| crystal | symmetry | case | theory | remark | result |
|---|---|---|---|---|---|
| LaCuGa3 | I4mm | Co substituting for Cu, 1 in 5 | r²SCAN+rVV10 | doubtful: it includes the strain energy of another functional's geometry | ΔE_sub 0.52 eV |
| Pd₂Ni₅ | C2/m | (100)-oriented surface, 8.3 Å film | DFT-LDA | - | mean nearest-neighbour distance 2.401 Å; film thickness (nucleus to nucleus) 7.182 Å; minimum distance between any two atoms 2.314 Å |